MgPdRhZn (F-43m) by DFT (PBEsol) → mean atomic volume 14.0 Å³/atom
As2Ba2O8Sr (R-3m) by r2SCAN+D3(BJ) → average electron effective mass 0.43 m_0
Ag2CuPt5 (I4/mmm) by EAM (force field) → bulk modulus B 243 GPa
Heusler InMgPd2, in the TiPd2In lattice by HISS → lowest zone-center optical phonon frequency (negative if imaginary) 115.2 1/cm
AlV (Pmma) by r2SCAN-L → formation enthalpy -0.25 eV/atom
Ir2MnTa (I-4m2) by hybrid DFT (HSE06) (remark: not the ground state) → polycrystalline transverse sound velocity 2.143 km s⁻¹, Debye temperature (elastic) 290.8 K
CaF6Ge (Fm-3m) by DFT-LDA → shear modulus (VRH average) 26.97 GPa, Hill Young's modulus EH 72.22 GPa, elastic stiffness coefficient c11 198.0 GPa, elastic stiffness coefficient c12 13.09 GPa, elastic stiffness coefficient c44 7.79 GPa
OsPSb (Pmn21) by DFT (r2SCAN) (remark: without LO-TO splitting) → highest-frequency Γ mode without LO–TO splitting 450 1/cm